Relaxed structures from a DFT study of interstitial Be at the threading edge (a-type) dislocation in GaN (P63mc)

They can include metastable forms and reference structures, such as a clean host or a free molecule. Learned potentials proposed many of the starting structures, and made any amorphous part.

The defect in the perfect supercell (BeGa336N336), relaxed in r2SCAN:
673
Lattice="17.5099 -19.2996 0 20.6935 19.2996 0 0 0 10.3674" pbc="T T T"
Ga 22.336 -14.715 0.006
Ga 15.901 -9.143 0.006
Ga 19.119 -9.142 0.006
Ga 3.217 1.797 0.006
Ga 31.817 1.826 -0.001
Ga 34.986 1.797 0.006
Ga 33.377 4.584 0.006
Ga 15.746 -14.805 0.126
Ga 19.273 -14.805 0.125
Ga 17.51 -11.75 0.125
N 17.51 -17.448 1.939
N 11.146 -11.951 1.948
N 14.34 -11.957 1.939
N 20.68 -11.956 1.939
N 23.874 -11.95 1.948
N 9.553 -9.193 1.948
N 12.738 -9.194 1.948
N 22.282 -9.193 1.948
N 25.467 -9.192 1.948
N 7.961 -6.437 1.947
N 11.144 -6.435 1.947
N 14.324 -6.427 1.949
N 20.697 -6.426 1.949
N 23.877 -6.434 1.947
N 27.06 -6.435 1.947
N 30.243 -6.436 1.947
N 6.37 -3.682 1.947
N 9.553 -3.679 1.947
N 12.734 -3.673 1.948
N 15.918 -3.671 1.948
N 19.103 -3.67 1.948
N 22.287 -3.672 1.948
N 25.468 -3.677 1.947
N 28.65 -3.679 1.947
N 31.833 -3.682 1.947
N 1.592 -0.917 1.948
N 4.78 -0.927 1.949
N 7.963 -0.923 1.948
N 11.145 -0.919 1.947
N 14.327 -0.916 1.947
N 17.511 -0.915 1.947
N 20.695 -0.915 1.947
N 23.877 -0.917 1.947
N 27.058 -0.921 1.947
N 30.24 -0.924 1.948
N 33.423 -0.927 1.949
N 36.612 -0.917 1.948
N 9.556 1.837 1.948
N 12.738 1.84 1.947
N 15.92 1.841 1.947
N 19.102 1.841 1.947
N 22.285 1.841 1.947
N 25.466 1.839 1.947
N 28.647 1.836 1.948
N 7.968 4.594 1.949
N 11.148 4.596 1.947
N 14.329 4.597 1.947
N 17.511 4.598 1.947
N 20.693 4.597 1.947
N 23.875 4.597 1.947
N 27.056 4.596 1.948
N 30.236 4.594 1.949
N 9.551 7.352 1.947
N 12.736 7.353 1.947
N 15.919 7.353 1.946
N 19.102 7.354 1.946
N 22.285 7.353 1.947
N 25.468 7.353 1.947
N 28.652 7.351 1.947
N 11.142 10.108 1.947
N 14.326 10.109 1.947
N 17.51 10.11 1.946
N 20.694 10.11 1.947
N 23.877 10.109 1.947
N 27.061 10.108 1.947
N 15.918 12.865 1.947
N 19.102 12.866 1.947
N 22.285 12.866 1.947
N 25.469 12.865 1.947
N 17.51 15.622 1.947
N 20.694 15.624 1.947
N 23.878 15.622 1.947
N 15.897 -14.718 2.014
N 19.123 -14.718 2.014
N 22.297 -14.711 1.955
N 17.51 -11.924 2.014
N 15.918 -9.179 1.955
N 19.103 -9.179 1.955
N 17.511 -6.425 1.951
N 3.194 1.83 1.955
N 6.375 1.833 1.951
N 31.828 1.833 1.951
N 35.01 1.83 1.955
N 33.417 4.588 1.955
Ga 14.281 -15.651 2.63
Ga 20.739 -15.651 2.629
Ga 17.51 -15.638 2.622
Ga 12.726 -12.871 2.589
Ga 15.907 -12.861 2.622
Ga 19.113 -12.861 2.622
Ga 22.294 -12.871 2.589
Ga 11.14 -10.109 2.588
Ga 14.326 -10.102 2.588
Ga 17.51 -10.059 2.63
Ga 20.695 -10.101 2.589
Ga 23.88 -10.108 2.588
Ga 27.063 -10.109 2.586
Ga 9.551 -7.353 2.587
Ga 25.47 -7.352 2.586
Ga 28.652 -7.354 2.586
Ga 12.734 -7.349 2.587
Ga 15.915 -7.331 2.593
Ga 19.106 -7.33 2.593
Ga 22.287 -7.347 2.587
Ga 4.777 -4.599 2.586
Ga 7.962 -4.599 2.586
Ga 11.144 -4.595 2.586
Ga 14.325 -4.585 2.588
Ga 17.511 -4.582 2.588
Ga 20.696 -4.584 2.588
Ga 23.877 -4.593 2.586
Ga 27.059 -4.597 2.586
Ga 30.241 -4.6 2.586
Ga 3.187 -1.844 2.587
Ga 6.375 -1.847 2.588
Ga 9.556 -1.841 2.587
Ga 12.737 -1.835 2.587
Ga 15.919 -1.831 2.587
Ga 19.103 -1.83 2.587
Ga 22.286 -1.833 2.586
Ga 25.466 -1.839 2.586
Ga 28.647 -1.843 2.587
Ga 31.828 -1.847 2.588
Ga 35.016 -1.844 2.587
Ga 1.599 0.912 2.589
Ga 4.793 0.903 2.593
Ga 7.971 0.912 2.588
Ga 11.149 0.919 2.587
Ga 14.33 0.922 2.586
Ga 17.512 0.924 2.586
Ga 20.693 0.923 2.586
Ga 23.875 0.921 2.586
Ga 27.054 0.917 2.587
Ga 30.232 0.912 2.588
Ga 33.41 0.903 2.593
Ga 36.604 0.912 2.589
Ga 6.389 3.668 2.593
Ga 9.562 3.674 2.588
Ga 12.74 3.677 2.586
Ga 15.921 3.679 2.586
Ga 19.102 3.679 2.586
Ga 22.283 3.678 2.586
Ga 25.463 3.676 2.586
Ga 28.641 3.673 2.588
Ga 31.815 3.667 2.593
Ga 7.965 6.432 2.587
Ga 11.146 6.434 2.586
Ga 14.329 6.435 2.586
Ga 17.511 6.435 2.585
Ga 20.693 6.435 2.586
Ga 23.875 6.434 2.586
Ga 27.057 6.433 2.586
Ga 30.238 6.432 2.587
Ga 12.736 9.19 2.586
Ga 15.919 9.191 2.585
Ga 19.102 9.191 2.585
Ga 22.285 9.19 2.586
Ga 25.468 9.19 2.586
Ga 28.651 9.19 2.586
Ga 14.326 11.946 2.586
Ga 17.51 11.946 2.586
Ga 20.693 11.946 2.586
Ga 23.877 11.946 2.586
Ga 27.061 11.946 2.586
Ga 15.916 14.701 2.586
Ga 19.101 14.701 2.586
Ga 22.286 14.701 2.586
Ga 20.694 17.456 2.588
N 12.732 -12.869 4.541
N 22.288 -12.868 4.541
N 11.143 -10.111 4.541
N 14.327 -10.108 4.541
N 20.694 -10.107 4.541
N 23.878 -10.11 4.541
N 27.061 -10.11 4.539
N 9.552 -7.354 4.539
N 12.735 -7.351 4.54
N 22.286 -7.35 4.54
N 25.468 -7.353 4.539
N 28.651 -7.354 4.539
N 15.917 -7.343 4.544
N 19.104 -7.343 4.544
N 4.777 -4.597 4.539
N 7.962 -4.598 4.539
N 11.145 -4.596 4.539
N 14.327 -4.589 4.54
N 17.511 -4.588 4.541
N 20.695 -4.589 4.54
N 23.876 -4.594 4.539
N 27.058 -4.597 4.539
N 30.241 -4.598 4.539
N 3.186 -1.841 4.54
N 6.373 -1.843 4.54
N 9.555 -1.84 4.539
N 12.737 -1.836 4.539
N 15.92 -1.833 4.539
N 19.102 -1.833 4.539
N 22.285 -1.835 4.539
N 25.466 -1.839 4.539
N 28.648 -1.841 4.539
N 31.83 -1.844 4.54
N 35.018 -1.841 4.54
N 1.594 0.916 4.541
N 4.784 0.911 4.544
N 7.966 0.915 4.541
N 11.148 0.919 4.539
N 14.329 0.922 4.539
N 17.511 0.923 4.539
N 20.693 0.922 4.539
N 23.875 0.92 4.539
N 27.056 0.917 4.539
N 30.237 0.915 4.541
N 33.42 0.911 4.544
N 36.609 0.916 4.541
N 6.377 3.672 4.544
N 9.558 3.675 4.54
N 12.739 3.677 4.539
N 15.92 3.678 4.539
N 19.102 3.679 4.538
N 22.284 3.678 4.539
N 25.465 3.676 4.539
N 28.646 3.674 4.54
N 31.826 3.671 4.544
N 7.962 6.432 4.54
N 11.145 6.434 4.539
N 14.328 6.434 4.538
N 17.511 6.435 4.538
N 20.693 6.435 4.538
N 23.876 6.434 4.539
N 27.059 6.433 4.539
N 30.242 6.432 4.54
N 12.735 9.19 4.539
N 15.918 9.191 4.538
N 19.102 9.191 4.538
N 22.285 9.191 4.538
N 25.468 9.19 4.539
N 28.652 9.189 4.539
N 14.326 11.946 4.539
N 17.51 11.947 4.538
N 20.694 11.947 4.539
N 23.877 11.947 4.539
N 27.061 11.946 4.539
N 15.917 14.702 4.539
N 19.101 14.703 4.539
N 22.286 14.703 4.539
N 20.694 17.459 4.54
N 14.309 -15.635 4.564
N 17.51 -15.63 4.562
N 20.712 -15.635 4.563
N 15.914 -12.865 4.562
N 19.106 -12.865 4.562
N 17.511 -10.09 4.564
Ga 17.51 -17.483 5.176
Ga 15.902 -14.715 5.168
Ga 19.118 -14.715 5.168
Ga 22.307 -14.706 5.187
Ga 11.133 -11.946 5.179
Ga 14.309 -11.939 5.176
Ga 17.51 -11.93 5.168
Ga 20.711 -11.938 5.176
Ga 23.887 -11.945 5.179
Ga 9.547 -9.19 5.178
Ga 12.728 -9.185 5.179
Ga 15.909 -9.172 5.187
Ga 19.112 -9.172 5.187
Ga 22.293 -9.184 5.179
Ga 25.473 -9.189 5.178
Ga 7.959 -6.435 5.178
Ga 11.141 -6.431 5.178
Ga 14.322 -6.423 5.18
Ga 17.511 -6.42 5.181
Ga 20.699 -6.422 5.18
Ga 23.88 -6.43 5.178
Ga 27.061 -6.434 5.178
Ga 30.244 -6.436 5.178
Ga 6.37 -3.682 5.178
Ga 9.553 -3.678 5.178
Ga 12.734 -3.671 5.178
Ga 15.918 -3.668 5.179
Ga 19.104 -3.668 5.179
Ga 22.288 -3.67 5.178
Ga 25.469 -3.676 5.178
Ga 28.65 -3.679 5.178
Ga 31.832 -3.683 5.178
Ga 1.594 -0.93 5.178
Ga 4.783 -0.931 5.18
Ga 7.965 -0.924 5.179
Ga 11.146 -0.918 5.178
Ga 14.328 -0.915 5.178
Ga 17.511 -0.913 5.178
Ga 20.694 -0.914 5.178
Ga 23.877 -0.916 5.178
Ga 27.057 -0.921 5.178
Ga 30.238 -0.925 5.179
Ga 33.421 -0.931 5.18
Ga 36.609 -0.931 5.179
Ga 3.195 1.819 5.187
Ga 6.379 1.831 5.181
Ga 9.559 1.836 5.179
Ga 12.739 1.84 5.178
Ga 15.92 1.842 5.178
Ga 19.102 1.842 5.178
Ga 22.284 1.841 5.178
Ga 25.465 1.839 5.178
Ga 28.645 1.835 5.179
Ga 31.824 1.83 5.181
Ga 35.008 1.818 5.187
Ga 7.972 4.594 5.18
Ga 11.15 4.596 5.178
Ga 14.33 4.597 5.178
Ga 17.511 4.598 5.177
Ga 20.693 4.598 5.177
Ga 23.874 4.597 5.178
Ga 27.054 4.595 5.178
Ga 30.231 4.593 5.18
Ga 33.406 4.593 5.187
Ga 9.557 7.353 5.178
Ga 12.738 7.353 5.178
Ga 15.92 7.353 5.177
Ga 19.102 7.353 5.177
Ga 22.284 7.353 5.177
Ga 25.466 7.353 5.178
Ga 28.647 7.353 5.178
Ga 11.145 10.109 5.178
Ga 14.327 10.109 5.177
Ga 17.51 10.109 5.177
Ga 20.693 10.108 5.177
Ga 23.876 10.108 5.177
Ga 27.059 10.109 5.178
Ga 15.917 12.863 5.178
Ga 19.101 12.863 5.178
Ga 22.285 12.863 5.178
Ga 25.469 12.864 5.178
Ga 17.508 15.617 5.178
Ga 20.693 15.617 5.178
Ga 23.879 15.617 5.178
N 17.51 -17.479 7.14
N 15.906 -14.714 7.127
N 19.114 -14.713 7.127
N 22.297 -14.707 7.139
N 11.14 -11.949 7.134
N 14.313 -11.941 7.14
N 17.51 -11.934 7.127
N 20.707 -11.941 7.139
N 23.88 -11.948 7.134
N 9.551 -9.192 7.132
N 12.734 -9.19 7.134
N 15.914 -9.18 7.139
N 19.106 -9.18 7.139
N 22.286 -9.189 7.134
N 25.469 -9.191 7.132
N 7.96 -6.436 7.131
N 11.143 -6.434 7.132
N 14.324 -6.427 7.132
N 17.511 -6.425 7.134
N 20.697 -6.426 7.132
N 23.878 -6.432 7.132
N 27.06 -6.435 7.131
N 30.243 -6.436 7.13
N 6.37 -3.682 7.131
N 9.553 -3.678 7.131
N 12.734 -3.673 7.131
N 15.918 -3.671 7.132
N 19.103 -3.67 7.132
N 22.288 -3.672 7.131
N 25.468 -3.676 7.131
N 28.65 -3.679 7.131
N 31.834 -3.682 7.131
N 1.593 -0.923 7.134
N 4.78 -0.927 7.132
N 7.963 -0.923 7.132
N 11.145 -0.919 7.131
N 14.327 -0.916 7.131
N 17.511 -0.915 7.131
N 20.695 -0.915 7.131
N 23.877 -0.917 7.131
N 27.058 -0.92 7.131
N 30.24 -0.924 7.132
N 33.423 -0.927 7.132
N 36.61 -0.923 7.134
N 3.191 1.828 7.139
N 6.375 1.833 7.134
N 9.556 1.837 7.132
N 12.738 1.84 7.131
N 15.92 1.841 7.131
N 19.102 1.841 7.13
N 22.285 1.841 7.13
N 25.466 1.839 7.131
N 28.647 1.836 7.132
N 31.829 1.833 7.134
N 35.012 1.827 7.139
N 7.968 4.595 7.132
N 11.148 4.596 7.131
N 14.329 4.597 7.13
N 17.511 4.597 7.13
N 20.693 4.597 7.13
N 23.875 4.597 7.13
N 27.056 4.596 7.131
N 30.236 4.594 7.132
N 33.416 4.592 7.139
N 9.553 7.352 7.132
N 12.736 7.353 7.131
N 15.919 7.353 7.13
N 19.102 7.354 7.13
N 22.285 7.353 7.13
N 25.468 7.353 7.131
N 28.651 7.352 7.132
N 11.143 10.108 7.131
N 14.327 10.109 7.13
N 17.51 10.109 7.13
N 20.694 10.109 7.13
N 23.877 10.109 7.13
N 27.061 10.108 7.131
N 15.918 12.864 7.131
N 19.102 12.865 7.131
N 22.285 12.865 7.131
N 25.469 12.864 7.131
N 17.509 15.62 7.132
N 20.694 15.622 7.131
N 23.878 15.62 7.132
Ga 17.51 -15.652 7.685
Ga 15.896 -12.855 7.685
Ga 19.125 -12.854 7.684
Ga 14.303 -15.638 7.76
Ga 20.717 -15.638 7.761
Ga 12.718 -12.873 7.771
Ga 22.303 -12.872 7.771
Ga 11.138 -10.108 7.77
Ga 14.323 -10.094 7.771
Ga 17.51 -10.083 7.76
Ga 20.698 -10.093 7.771
Ga 23.882 -10.107 7.77
Ga 27.063 -10.109 7.77
Ga 9.55 -7.353 7.77
Ga 25.47 -7.351 7.77
Ga 28.652 -7.354 7.77
Ga 12.733 -7.346 7.771
Ga 15.916 -7.332 7.771
Ga 19.105 -7.332 7.771
Ga 22.288 -7.345 7.771
Ga 4.778 -4.599 7.77
Ga 7.962 -4.599 7.77
Ga 11.144 -4.594 7.77
Ga 14.325 -4.585 7.77
Ga 17.511 -4.582 7.771
Ga 20.696 -4.585 7.77
Ga 23.877 -4.592 7.77
Ga 27.059 -4.597 7.77
Ga 30.241 -4.6 7.77
Ga 3.189 -1.846 7.771
Ga 6.375 -1.847 7.77
Ga 9.556 -1.841 7.77
Ga 12.737 -1.834 7.77
Ga 15.919 -1.831 7.77
Ga 19.103 -1.83 7.77
Ga 22.286 -1.833 7.77
Ga 25.466 -1.838 7.77
Ga 28.647 -1.843 7.77
Ga 31.828 -1.847 7.77
Ga 35.015 -1.846 7.771
Ga 1.605 0.905 7.771
Ga 4.792 0.905 7.771
Ga 7.971 0.913 7.771
Ga 11.149 0.919 7.77
Ga 14.33 0.922 7.77
Ga 17.512 0.924 7.77
Ga 20.693 0.923 7.77
Ga 23.875 0.921 7.77
Ga 27.054 0.917 7.77
Ga 30.233 0.912 7.771
Ga 33.411 0.905 7.771
Ga 36.599 0.905 7.771
Ga 6.387 3.668 7.771
Ga 9.562 3.674 7.77
Ga 12.74 3.677 7.77
Ga 15.921 3.679 7.769
Ga 19.102 3.679 7.769
Ga 22.283 3.678 7.769
Ga 25.463 3.676 7.77
Ga 28.641 3.673 7.77
Ga 31.816 3.667 7.771
Ga 7.967 6.432 7.771
Ga 11.147 6.433 7.77
Ga 14.329 6.435 7.769
Ga 17.511 6.435 7.769
Ga 20.693 6.435 7.769
Ga 23.875 6.434 7.769
Ga 27.056 6.433 7.77
Ga 30.236 6.431 7.771
Ga 12.736 9.19 7.769
Ga 15.919 9.19 7.769
Ga 19.102 9.19 7.769
Ga 22.285 9.19 7.769
Ga 25.467 9.19 7.769
Ga 28.65 9.19 7.77
Ga 14.326 11.946 7.769
Ga 17.51 11.946 7.769
Ga 20.693 11.946 7.769
Ga 23.877 11.946 7.769
Ga 27.061 11.946 7.77
Ga 15.916 14.7 7.77
Ga 19.101 14.7 7.77
Ga 22.286 14.7 7.77
Ga 20.694 17.454 7.77
Be 17.51 -13.787 9.488
N 14.266 -15.659 9.721
N 20.753 -15.659 9.721
N 17.51 -15.451 9.715
N 16.069 -12.955 9.715
N 18.951 -12.955 9.714
N 12.761 -12.878 9.727
N 22.259 -12.878 9.727
N 11.149 -10.115 9.723
N 14.349 -10.128 9.727
N 20.671 -10.128 9.727
N 23.871 -10.114 9.723
N 27.058 -10.111 9.723
N 17.511 -10.041 9.721
N 9.554 -7.356 9.723
N 12.741 -7.359 9.725
N 22.28 -7.358 9.725
N 25.466 -7.355 9.723
N 28.65 -7.355 9.723
N 15.915 -7.329 9.724
N 19.106 -7.329 9.724
N 4.776 -4.595 9.723
N 7.963 -4.6 9.723
N 11.147 -4.599 9.723
N 14.326 -4.586 9.723
N 17.511 -4.584 9.724
N 20.696 -4.585 9.723
N 23.875 -4.597 9.723
N 27.057 -4.598 9.723
N 30.24 -4.6 9.723
N 3.182 -1.833 9.725
N 6.375 -1.847 9.723
N 9.557 -1.842 9.723
N 12.737 -1.835 9.723
N 15.92 -1.832 9.723
N 19.103 -1.831 9.723
N 22.285 -1.834 9.723
N 25.465 -1.84 9.723
N 28.647 -1.843 9.723
N 31.828 -1.847 9.723
N 35.021 -1.833 9.725
N 1.588 0.946 9.727
N 4.795 0.902 9.724
N 7.97 0.913 9.724
N 11.149 0.919 9.723
N 14.329 0.922 9.723
N 17.511 0.923 9.722
N 20.693 0.923 9.722
N 23.875 0.921 9.722
N 27.054 0.916 9.723
N 30.233 0.912 9.724
N 33.409 0.902 9.724
N 36.616 0.946 9.727
N 6.391 3.667 9.724
N 9.561 3.674 9.723
N 12.74 3.677 9.722
N 15.92 3.679 9.722
N 19.102 3.679 9.722
N 22.284 3.678 9.722
N 25.464 3.676 9.723
N 28.642 3.673 9.723
N 31.813 3.667 9.724
N 7.952 6.431 9.725
N 11.142 6.434 9.723
N 14.327 6.435 9.722
N 17.51 6.435 9.722
N 20.694 6.435 9.722
N 23.877 6.434 9.722
N 27.062 6.433 9.723
N 30.251 6.431 9.725
N 12.734 9.191 9.722
N 15.918 9.191 9.722
N 19.102 9.192 9.722
N 22.285 9.191 9.722
N 25.469 9.191 9.722
N 28.655 9.189 9.723
N 14.326 11.947 9.722
N 17.51 11.948 9.722
N 20.694 11.948 9.722
N 23.877 11.948 9.722
N 27.062 11.946 9.723
N 15.918 14.705 9.723
N 19.102 14.706 9.723
N 22.285 14.706 9.723
N 20.694 17.467 9.723
Ga 17.51 -17.458 10.366
Ga 14.331 -11.952 10.365
Ga 20.689 -11.951 10.366
Ga 11.143 -11.947 10.364
Ga 23.877 -11.946 10.364
Ga 9.55 -9.192 10.362
Ga 12.734 -9.193 10.364
Ga 22.287 -9.192 10.364
Ga 25.47 -9.191 10.362
Ga 7.96 -6.437 10.362
Ga 11.143 -6.435 10.362
Ga 14.319 -6.416 10.365
Ga 17.511 -6.412 10.366
Ga 20.702 -6.415 10.365
Ga 23.878 -6.434 10.362
Ga 27.06 -6.435 10.362
Ga 30.243 -6.437 10.361
Ga 6.372 -3.684 10.362
Ga 9.554 -3.68 10.362
Ga 12.733 -3.67 10.362
Ga 15.918 -3.666 10.363
Ga 19.104 -3.665 10.363
Ga 22.289 -3.668 10.362
Ga 25.468 -3.677 10.362
Ga 28.649 -3.681 10.362
Ga 31.831 -3.685 10.362
Ga 1.59 -0.921 10.364
Ga 4.787 -0.937 10.365
Ga 7.967 -0.926 10.363
Ga 11.146 -0.918 10.362
Ga 14.328 -0.914 10.362
Ga 17.511 -0.912 10.362
Ga 20.695 -0.913 10.362
Ga 23.877 -0.916 10.362
Ga 27.056 -0.922 10.362
Ga 30.236 -0.927 10.363
Ga 33.416 -0.937 10.365
Ga 36.613 -0.921 10.364
Ga 6.386 1.827 10.366
Ga 9.561 1.836 10.363
Ga 12.74 1.84 10.362
Ga 15.921 1.842 10.361
Ga 19.102 1.842 10.361
Ga 22.284 1.841 10.361
Ga 25.464 1.839 10.362
Ga 28.642 1.834 10.363
Ga 7.979 4.593 10.365
Ga 11.152 4.596 10.362
Ga 14.33 4.597 10.361
Ga 17.511 4.598 10.361
Ga 20.693 4.598 10.361
Ga 23.873 4.597 10.361
Ga 27.052 4.595 10.362
Ga 30.224 4.593 10.365
Ga 9.552 7.353 10.362
Ga 12.736 7.353 10.361
Ga 15.919 7.354 10.361
Ga 19.102 7.354 10.361
Ga 22.285 7.354 10.361
Ga 25.467 7.353 10.361
Ga 28.651 7.353 10.362
Ga 11.143 10.108 10.361
Ga 14.327 10.109 10.361
Ga 17.51 10.109 10.361
Ga 20.693 10.109 10.361
Ga 23.877 10.109 10.361
Ga 27.06 10.109 10.361
Ga 15.918 12.864 10.361
Ga 19.102 12.865 10.361
Ga 22.285 12.865 10.361
Ga 25.469 12.864 10.361
Ga 17.51 15.621 10.362
Ga 20.694 15.621 10.362
Ga 23.877 15.621 10.362
